DFT results

Q: What does optB88-vdW on rev-vdW-DF2 geometries give for an ordered monolayer of the sulfonic acid C6H6O3S (R-SO3H → RSO3* + H*, R = phenyl, H* on a surface anion) on TiO2 (anatase, (101) surface, no adsorbates) (5.17 × 10¹⁴ molecules/cm², 2 per cell) (remark: this kind of calculation missed its lab check; such changes were mostly too negative)?
A: The Φ_coated − Φ_uncoated (step in E_vac at zero band bending) is -1.35 eV.

Task: estimate the HSE06 ΔSCF on r²SCAN+rVV10 geometries result for a C atom (bonded to H and 2 C; the highest in binding energy of 3 such; one of 3 alike) of gaseous triphenylbismuth (BiPh3) (isolated molecule) (remark: its lab check passed, but lacked some of these elements).
Answer: vacuum-referenced C 1s core-level binding energy calibrated against one experimental peak 289.95 eV and ΔE_B(C 1s) relative to C bound to 4 H in CH4(g) -0.89 eV

Task: estimate the r²SCAN on r²SCAN+rVV10 geometries result for a C atom (bonded to O and W; one of 5 alike) of intact adsorbed W(CO)6 on pristine am-InGaZnO4 surface (adsorption density 0.86 nm⁻²) (remark: one small patch, and a learned potential made the glass; a bond of the surface opens; less sure, as electrons probably drifted into a level that the hole pulls down).
Answer: Bader charge on C in the core-hole state, including the charge of the hole 0.33 e and adsorbate Bader electron gain in the core-hole state (overstates charge transfer) 0.29

Task: estimate the scalar-relativistic PBE0 result for an isolated system of one neutral germanium atom and one neutral tungsten atom (lowest state found, head-on (180° c.m. scattering), c.m. energies) (remark: not checked against measurements; lacks spin-orbit coupling, which matters here).
Answer: r_min at 1 eV 1.856 Å, r_min at 3 eV 1.768 Å, r_min at 10 eV 1.602 Å, r_min at 30 eV 1.391 Å and r_min at 100 eV 1.126 Å